DFT results

- bare (0001) surface of α-quartz SiO2, capped by siloxane (Si–O–Si) bridges, etch step (*O)2SiF2 + HF(g) → (*O)SiF3 + *OH (HF breaking the Si-O back bond; once the site has reacted with 2 HF), 1.44 nm² supercell: r2SCAN+rVV10 (remark: charges from the smooth valence density) transition-state Bader charge summed over all atoms of the incoming gas -0.08 e, net Bader charge on the atoms originating from the gas, with the products adsorbed -0.14 e